First-principles data

crystal & system & method & result \\
\hline
the reactant complex of the gas-phase reaction HfI4 + SiH3OSiOSiH3 → Hf(SiI(OSiH3)2)I3 & singlet; second reactant: a molecular model of a twofold Si, which is a silylene; surface modeled: silica & ωB97X-D3(BJ) & entropy at 298 K and 1 bar relative to the separated reactants -175.5 J/(mol K); total Hirshfeld charge on the first reactant's atoms -0.01 e \\
reactant complex of the gas-phase reaction Ru(C2H5)Cp(CO)2 + Si(O)(OSiH3)3 → Ru(CH3CH)Cp(CO)2 + Si(OH)(OSiH3)3 & doublet; second reactant: a molecular model of a non-bridging oxygen, which is an Si-O radical; surface modeled: silica & ωB97X-D3(BJ) & entropy at 298 K and 1 bar relative to the separated reactants -219.1 J/(mol K); Ru-O distance (additional bond between the two reactants) 2.14 Å; Ru-O Mayer bond order (additional bond between the two reactants) 0.44; total Hirshfeld charge on the first reactant's atoms 0.51 e; net spin population on the first reactant's atoms 0.92 \\